O-vacancy defect near the interface of an amorphous HfO$_{2}$ film on amorphous InGa$_{3}$Zn$_{2}$O$_{8}$, 1.7 Å from interface 2 in a-InGa$_{3}$Zn$_{2}$O$_{8}$, coordinated by 2 Ga, 1 In and 1 Zn; DFT (r2SCAN) (remark: one site in one model; one charge is only metastable; the glass itself may hold the carrier; a nearby site is lower; a lower state of another sort isn't counted; includes a wider rearrangement of the stack; not converged with the cell's size; a lower structure may be missing; the same calculation in HSE06 missed its lab check); thermodynamic charge-state transition energy (+2/0) measured from the valence band top of amorphous InGa$_{3}$Zn$_{2}$O$_{8}$ 1.94 eV
O_i point defect near the interface of a-Al$_{2}$O$_{3}$ on a-InGa$_{3}$Zn$_{2}$O$_{8}$, 6.4 Å into the amorphous InGa3Zn2O8 from interface 2, bonded to 1 O at charge +2, bonded to 1 Ga + 2 In + 1 Zn at charge -2; HISS (remark: one site in one model; the same calculation in HSE06 missed its lab check); thermodynamic charge-state transition energy (+2/+1) measured from the valence band top of amorphous InGa$_{3}$Zn$_{2}$O$_{8}$ 1.28 eV